formula	case	method	remark	gain in potential energy (at 144.86 fs) [eV]	gain in potential energy (at 177.14 fs) [eV]
initially bare amorphous HfO2, with O replaced by 2 F at 2.5 per nm²	recoil ejection of HfF from the surface, centre-of-mass kick of 17.18 eV on HfF along the outward normal, anchored by 2 Hf-O and 2 Hf-F bonds, Hf lying 1.83 Å under the highest atom, 1.19 nm² cell, 0 K, one trajectory	r²SCAN molecular dynamics	a learned potential made the glass	10.05	11.12